r2SCAN run on NiAg2Cu4 (100) surface in I4mm, 4.1 Å film finished: ⟨dNN⟩ = 2.480 Å, extent of the slab's atomic coordinates along the surface normal = 3.045 Å, minimum distance between any two atoms = 2.316 Å
SevenNet-l3i5 (machine-learned potential) run on ScZr5N6 in C2/m finished: frequency of the lowest Γ-point optical mode (negative values denote imaginary frequencies) = 139.3 cm-1
GLLB-SC run on Zn3STeSe in Cc finished: conduction-band effective mass = 0.13 m_e
HSE06 run on ordered W0.5Mo0.5Al5 in P312, Sn-for-Al substitution (Sn_Al) (site 1 of 5), 1 in 30 (remark: doubtful: it includes the strain energy of another functional's geometry) finished: ΔE_sub = 1.4 eV
HSE06 run on Cd5ZnS5Te in Cm, neutral S vacancy (site 3 of 5), 36-atom cell, from the pure elements (remark: doubtful: it includes the strain energy of another functional's geometry) finished: defect formation enthalpy ΔHf = 3.2 eV
r2SCAN run on Ir3CoSi2 (110) surface in Pmc21, 3.5 Å film (remark: doubtful) finished: work function Φ = 4.9 eV
r2SCAN run on YCu4Zn2 in I4/mmm, (100) surface, 6.4 Å film finished: D(E) averaged from about 0.2 eV below to about 0.2 eV above EF = 0.428 states/eV per atom
HSE12s run on Sc3PtZn3Si2 (10-10) surface in P-62m, 16.9 Å film finished: work function Φ = 3.4 eV
HISS run on ordered Hg0.5Zn0.5S (010) surface in Pna21, 7.9 Å film finished: electron affinity = 3.9 eV
r2SCAN run on Ti3Ru (110) surface in P4/mmm, 8.6 Å film finished: work function Φ = 4.1 eV
MACE-MPA-0 (machine-learned potential) run on SrCuBiS3 in Cmcm, neutral Cu-on-Sr antisite, 36-atom cell, from the pure elements finished: defect formation enthalpy ΔHf = 4.9 eV
PET-OMAD-S (machine-learned potential) run on TiNb in P4/mmm, (110) surface, 9.7 Å film finished: surface energy σ = 1.8 J/m2
PET-OMat-S (machine-learned potential) run on Mg2AgInTe4 in I-42m, Ga-for-In substitution (Ga_In), 1 in 4 finished: ΔE_sub = 0.1 eV
MACE-MPA-0 (machine-learned potential) run on TaCo in P21/m finished: volume per atom = 14 Å³/atom
MACE-MPA-0 (machine-learned potential) run on Sc3Bi2Se in C2/m, Pb substituting for Bi (site 2 of 3), 1 in 12 finished: ΔE_sub = 0.6 eV
PBEsol run on Pt4Cu5 in I4/mmm, (100) surface, 11.8 Å film finished: surface energy σ = 2.1 J/m2